- BiSb₃Se₃Te₃ in #8: DFT-PBE cell parameter a 21.28 Å, unit cell dimension b 4.229 Å, lattice parameter c 7.293 Å, density ρ 6.075 g/cc, nearest-neighbor distance averaged over all atoms 2.907 Å, conventional unit cell angle β 95.97 °
- CoW in #187: DFT-PBEsol density of states within about 0.2 eV of the Fermi energy 1.046 states/eV per atom, degree of spin polarisation around E_F -13.65 %, max. atomic spin moment m_s 0.421 μB
- Heusler GaPd₂Li in #225, neutral palladium antisite on the lithium site, 32-atom supercell, referenced to the pure elements: PET-OMat-S (machine-learned potential) formation energy E_f 0.9 eV
- MoSeTe in #164, isolated sheet, 3-layer: GLLB-SC direction-averaged hole mass m_h (harmonic mean) 0.891 m0